Computed values

We ran DFT-HSE06 on As on O's site in monoclinic HfO2 [P21/c] (charge 0, spin 1/2, on the O site with 3 Hf at a mean 2.08 Å, about C1 symmetry, nucleus: Hf with 6 O at 2.02 to 2.24 Å and 1 As at 2.79 Å, 2.79 Å from the atom with the most spin) (remark: this charge is never the stable one; the isotropic part lacks core polarization) and found that its smallest-magnitude principal value of the ¹⁷⁷Hf hyperfine tensor is 22.3 MHz, its ¹⁷⁷Hf principal hyperfine coupling constant (middle by magnitude) is 22.7 MHz and its ¹⁷⁷Hf A-tensor eigenvalue of largest magnitude is 31.1 MHz.